DFT results

formula; symmetry; system; theory; remark; result
C; Fd-3m; Al on C's site next to O on C's site, charge 0, spin 1/2, about Cs symmetry, nucleus: C with 4 C at 1.53 to 1.54 Å, 3.7 Å from the atom with the most spin, mean of 2 alike; PBEsol on HSE06 geometries; -; "isotropic ¹³C hyperfine coupling constant 12.1 MHz; ¹³C anisotropic hyperfine parameter b (A∥ = a + 2b) 1.50 MHz; net unpaired spin inside the atomic Voronoi polyhedron 0.011 electrons"
4H-SiC; -; (Ge_Si–B_Si) defect complex, 4H polytype, charge 0, spin 1/2, on the hexagonal site of Si and the hexagonal site of Si, about C1 symmetry, nucleus: C with 4 Si at 1.89 to 1.90 Å, 2.96 Å from the atom with the most spin; r²SCAN on HSE06 geometries; in a test radical the isotropic part was over 25% off the all-electron value; "isotropic ¹³C hyperfine coupling constant 16.7 MHz; ¹³C anisotropic hyperfine parameter b (A∥ = a + 2b) 6.59 MHz"